DFT results

| Crystal | Space group | Case | Method | Remark | Result |
|---|---|---|---|---|---|
| AgAsF4 | Pmn21 | at the lattice parameters of AgSbF4 | AM05 | doubtful | harmonic average of the effective mass of holes over crystal directions 3.930 m₀ |
| BaAuP | I-4m2 | - | PET-OMat-S (machine-learned potential) | - | V/N 26.5 Å³ per atom |